With GGA-PBEsol, we obtain for the (11-20) surface of YH2Cl in P6/mmm (15.2 Å film) a calculated minimum direct energy gap of 0.717 eV.

With r²SCAN, we obtain for a Pd_Al center (next to 8 Al and 4 Ti) in HfGa2-type TiAl2 (1 out of 16) a DOS within ~0.4 eV of EF of 0.442 states/eV per atom.

With GGA-PBEsol, we obtain for ordered HfSi0.25Ge0.75 in Pm-3m a formation energy from the elements of -0.63 eV per atom.

With r2SCAN+SOC, we obtain for the (110) surface of Rb2TcCl2I4 in C2/m (12.2 Å film) a vacuum work function of 5.37 eV.

With GGA-PBEsol, we obtain for a (100) thin film of MnAl3 (around 9 angstroms thick, outermost aluminum swapped out for indium) a vacuum work function of 4.11 eV.

With HSE06, we obtain for a Sc_Sn[0] center (7-fold site) in Sc2Ir3Sn2 in R3m (28-atom supercell, elemental reference states) (remark: doubtful: it includes the strain energy of another functional's geometry) a defect formation enthalpy ΔHf of -0.53 eV.

With GGA-PBEsol, we obtain for Hf4C2SO in C2/m a volume of 13.3 Å³ per atom.

With rVV10, we obtain for an As_Se center (next to 3 Bi) in Ba2Bi2Se5 in P-3m1 (1 out of 20) (remark: doubtful: the moment doesn't fit the electron count, so bands are partly filled on this k-mesh) a net spin magnetization integrated over the cell of 0.778 μ_B and a largest local spin magnetic moment μ_spin of 0.277 μ_B.

With rVV10, we obtain for a F_i[0] center in ordered BiSbSe1.5Te1.5 in C2/m (30 atoms/cell) a calculated widest DOS gap near the Fermi level EF of 0.298 eV and a calculated energy of the lowest unoccupied state relative to the highest occupied state of 0.000 eV.

With GGA-PBEsol, we obtain for Ba2CaRuO6 in Fm-3m (remark: not the ground state; without LO-TO splitting) an ω_max(Γ) of 759 cm-1.

With GGA-PBEsol, we obtain for TiV2 in Fd-3m a DOS within ~0.4 eV of EF of 2.153 states/eV per atom.

Calculations on Na2PbMnBr6 in R3 with r²SCAN yield a largest local spin magnetic moment μ_spin of 4.611 μ_B.

With r²SCAN, we obtain for CaAs2 in P21/m a Voigt–Reuss–Hill shear modulus of 32.47 GPa, a Hill Young's modulus EH of 80.29 GPa, a Voigt-Reuss-Hill Poisson ratio ν_VRH of 0.236, a longitudinal sound velocity vl (polycrystalline) of 4.545 km s⁻¹, a S-wave velocity of the polycrystalline material of 2.671 km s⁻¹ and a Debye temperature from elastic wave velocities of 309.5 K.

Calculations on Ti5Nb in Amm2 with HSE06 yield a DOS within ~0.2 eV of EF of 0.714 states/eV per atom.

With TM, we obtain for the CaCuBi(100) surface in P4/nmm (slab thickness = 11.3 Å) (remark: doubtful: it includes the strain energy of another functional's geometry) an E_surf of 0.82 J/m2.

With LDA, we obtain for Nb substituting for Ta in TaRu3B in Pm-3m (1 in 8) a DOS within ~0.4 eV of EF of 0.321 states/eV per atom.

With rVV10, we obtain for As2Sb2Se3 in C2/m a calculated Eg of 0.00 eV.

Calculations on a Sr_Pa center in protactinium diphosphide (PaP2) in P4/nmm (1 out of 8) with HSE06 (remark: doubtful) yield a DOS within ~0.4 eV of EF of 0.322 states/eV per atom.

With r2SCAN+SOC, we obtain for Ta substituting for Y in BaY2S3 in P-3m1 (1 in 8) (remark: doubtful: it includes the strain energy of another functional's geometry) a substitutional energy of 4.41 eV.

Calculations on a (010) thin film of KLi2Sb (around 14 Å in thickness, indices relative to the ordered structure's axes, outermost Li exchanged for Na) with HISS+SOC yield an ionization energy of 2.23 eV.

Calculations on As substituting for Bi in Ca4Bi2O in I4/mmm (1 in 10) with PET-MAD-S 1.6+D3(BJ) (machine-learned potential) yield a substitutional energy of -0.66 eV.

Calculations on a neutral Pd vacancy in VPd2Au2 in I4/mmm (25-atom cell, from the pure elements) with MACE-MPA-0 (machine-learned potential) yield a defect formation enthalpy ΔHf of 1.88 eV.

With r²SCAN, we obtain for NbPt in P4/mmm a cell parameter a of 2.804 Å and a c of 4.111 Å.

With HSE06, we obtain for the Y5Ag(110) surface in P4/mmm (slab thickness = 10.0 Å) a DOS within ~0.2 eV of EF of 1.385 states/eV per atom.